First-principles data

compound  space group  functional  width of the hyperbolic frequency range [eV]  mean imaginary part of the interband dielectric function from 800 to 2500 nm
In₈CaLi₄  I4/mmm, tetragonal  r2SCAN  0.00  59
Hf4NiZn  P4/mcc  r2SCAN  0.00  49
AlMgLa  P6₃/mmc, hexagonal  r2SCAN  0.00  25
Ag₃Pd₂La₃  Cmcm, orthorhombic  r2SCAN  0.00  36
Fe2IrGa  P4/mmm  r2SCAN  0.00  37
Sn₂InMg₃  Cmmm, orthorhombic  r2SCAN  0.29  26
Ir₂Nb₃Ti₃  R32, rhombohedral  r2SCAN  0.00  58
Ni₂CaAs₂  P4/nmm, tetragonal  r2SCAN  0.00  34
Ni₇Ca₃B₂  R3̄m, rhombohedral  r2SCAN  0.00  49
Pd3InSn2  Cmcm  r2SCAN  0.17  29
Ga₄Pd₃RhLa₂  P4̄m2, tetragonal  r2SCAN  0.00  43
Ga₂Ni₂Ba  Fddd, orthorhombic  r2SCAN  0.00  34